{"formula": "SnS₂O₈", "sg": "C2/m", "case": "pressurized to 1 GPa", "xc": "evGW0@r²SCAN", "computed bandgap [eV]": 6.42}
{"formula": "FeNi₂", "sg": "Pnma", "xc": "MACE-MPA-0 (machine-learned potential)", "lowest zone-center optical phonon frequency (negative if imaginary) [cm-1]": 107.8}
{"formula": "LuScC₃N₆", "sg": "Cm", "xc": "PBEsol", "absorption edge at α = 10 μm⁻¹ [eV]": 3.173, "R at 589 nm [%]": 21.51, "RI at 589 nm": 2.730, "extinction coefficient at 589 nm": 0.009, "RI at 193 nm": 2.164, "extinction coefficient at 193 nm": 1.385}
{"formula": "Ba₂Ru₃O₈", "sg": "C2/m", "case": "biaxially strained by -3.6% in the (001) plane", "xc": "LDA", "density of electronic states g(E) within roughly 0.4 eV on either side of the Fermi level [states/eV per atom]": 0.643}